Compound  Space group  Functional  Remark  Result
Mg2In2Ga15  R-3m  r²SCAN  -  first-neighbor distance r(Ga–Ga) 2.58 Å; shortest Mg–Ga bond length 2.82 Å; shortest In–Ga bond length 2.91 Å
BaYbZn2Sn2  P-3m1  r²SCAN  -  heat of formation -0.6 eV atom⁻¹
Ni14AlGe  P4/mmm, #123  r²SCAN  -  worst-axis resistivity scaling figure of merit ρ_0 × λ 11.7 ×10⁻¹⁶ Ω m²; current spin polarization 46 %
Ta2NbRu  Fm-3m, #225  r²SCAN  -  absorption cross section per unit volume of a small sphere in water from 400 to 700 nm 11 μm²/μm³; absorption cross section per unit volume of a small sphere in water from 700 to 1350 nm 3.1 μm²/μm³
Rb8Au2O3  C2/m  r²SCAN+rVV10  -  m_h* along c 6.7 mₑ; hole effective mass along the b axis 11 mₑ
BaAsF  C2/m, #12  r²SCAN+rVV10  -  imaginary dielectric function ε_2 (interband only) at 0.5 eV 1.5; imaginary dielectric function ε_2 (interband only) at 0.75 eV 3.1; imaginary dielectric function ε_2 (interband only) at 1 eV 5.7; imaginary dielectric function ε_2 (interband only) at 1.25 eV 6.3; imaginary dielectric function ε_2 (interband only) at 1.5 eV 7.7; imaginary dielectric function ε_2 (interband only) at 2 eV 7.6
SrCaRh2In4  Amm2  r²SCAN  -  absorption cross section per unit volume of a small sphere in water from 400 to 700 nm 22 μm²/μm³; absorption cross section per unit volume of a small sphere in water from 700 to 1350 nm 5.8 μm²/μm³
Fr2CeCuCl6  Fm-3m, #225  r²SCAN+U  -  cell volume per atom 30 Å^3/atom
Ta2Co2GaSb  I-42d, #122  r²SCAN  -  energy separation ΔE to the next valence band 0.00 eV
CsAg3Se2  P-3m1, #164  r²SCAN+rVV10  -  valence-band hole effective mass within the ab plane 0.57 mₑ; m_h* along c 1.0 mₑ
Cs2ZrMo3O12  C2/c  HSE  -  calculated smallest direct band-gap energy E_g,dir 5.15 eV; calculated fundamental gap including spin–orbit effects 5.11 eV
Y3Mg3IrCu2  P-62m, #189  r²SCAN  metallic, and in good metals electrons carry most of the heat  Pugh ratio (K/G) 2.96; speed of longitudinal sound waves 4.21 km s⁻¹; transverse sound velocity 2.03 km s⁻¹; v_m 2.28 km s⁻¹; Θ_D 245 K; theoretical minimum κ_L 0.60 W/m·K
Cr2FePt9  P4/mmm, #123  r²SCAN  -  on-site magnetic moment m_Cr 3.13 Bohr magnetons; on-site magnetic moment m_Fe 3.60 Bohr magnetons
Fr2Pb2O3  I213, #199  r²SCAN with spin–orbit coupling  -  valence-band spin splitting 0.00 meV; magnitude of the conduction-band spin splitting 2 meV; conduction-band spin-splitting constant α 0.14 eV Å
Sc2MnGe2  C2/m, #12  r²SCAN  -  elastic stiffness constant C11 155 GPa; elastic stiffness constant C12 60.8 GPa; elastic stiffness constant C13 47.8 GPa; elastic stiffness constant C22 181 GPa; elastic stiffness constant C23 53.5 GPa; elastic stiffness constant C33 190 GPa
MgHfSe3  Cmc21, #36  r²SCAN+rVV10  -  V_zz(Mg) 0.58 ×10²¹ V/m²; η_Q(Mg) 0.27; magnitude of the Mg quadrupole coupling constant 2.78 MHz; highest Mg NQR frequency 0.823 MHz; V_zz(Hf) 5.87 ×10²¹ V/m²; η_Q(Hf) 0.07